Computed values

reaction CCCC* → 2 C2* on Sc/Si-terminated ScSi(010) (axes c < a < b) by r2SCAN+rVV10//rev-vdW-DF2 (remark: not checked against measurements) => ΔEr (each adsorbed species calculated separately) -0.47 eV
amorphous In-Zn-O with In:Zn = 1:3, O atom (bonded to 1 In and 3 Zn; to 4 Zn without the defect; 3.24 Å from the defect) at interstitial H (charge -1; as a hydroxyl; nearest metals Zn at 2.2 Å, Zn at 2.4 Å, Zn at 2.5 Å, Zn at 2.5 Å and Zn at 2.6 Å) by LAK on r2SCAN geometries (remark: such values missed their lab check; a learned potential made the glass; it may ionize in a larger cell; metals trap two of the electrons, and in HSE06 such forms are almost never as stable as charge +1; the sign means little, as η is near 1) => ¹⁷O quadrupolar coupling constant C_Q 2.06 MHz